Formula	Space group	Case	Theory	Remark	Result
amorphous Al2O3 with 7.2 OH per nm²	-	F atom (in F2S; bonded to S; one of 2 alike) of reacted SF4 (split into F2OS (with O from the slab, with no bond to the surface), HF (with H from the slab, with no bond to the surface) and F (on Al)), coverage 0.90 per nm²	r²SCAN ΔSCF on r²SCAN+rVV10 geometries	not checked against measurements; one small patch, and a learned potential made the glass; the surface is metastable, as it has a lower form; other products may be lower	ΔBE(F 1s) relative to the site-averaged value for F bonded to S in gas-phase SF₄ -1.82 eV; initial-state part of the F 1s shift (relative to F bonded to S in gaseous SF4, the mean over its unlike such atoms) -0.60 eV; final-state (screening) part of the F 1s shift (relative to F bonded to S in gaseous SF4, the mean over its unlike such atoms) -1.22 eV
BN	F-43m	interstitial Si, neutral, 1e20 defects/cm³	r²SCAN + T-matrix and Boltzmann transport	this method missed its lab check	defect contribution to the mean phonon scattering rate at 3 THz 7.1 ns⁻¹; defect contribution to the mean phonon scattering rate at 4 THz 42 ns⁻¹; defect contribution to the mean phonon scattering rate at 6 THz 420 ns⁻¹; defect contribution to the mean phonon scattering rate at 8 THz 130 ns⁻¹; defect contribution to the mean phonon scattering rate at 12 THz 280 ns⁻¹; defect contribution to the mean phonon scattering rate at 16 THz 230 ns⁻¹
gaseous 1,4-C6H4F2	-	name: 1,4-difluorobenzene	binary-encounter-Bethe (BEB) theory on Hartree-Fock orbitals with an ωB97M-V threshold	not checked against measurements	kiz (Maxwellian, Te = 2 eV) 3.1e-16 m³/s; kiz (Maxwellian, Te = 3 eV) 2.2e-15 m³/s; kiz (Maxwellian, Te = 5 eV) 1.4e-14 m³/s; kiz (Maxwellian, Te = 10 eV) 7.5e-14 m³/s
a shorted capacitor of wurtzite AlN (0001) between Ir(110) electrodes	-	8 cation planes thick, fcc Ir strained to fit the film, abrupt single-domain model	r²SCAN+rVV10	not checked against measurements	minor principal strain imposed on the electrode to fit the film (positive in tension) -1.3 %; max. principal electrode strain for lattice matching to the film (tensile > 0) 0.8 %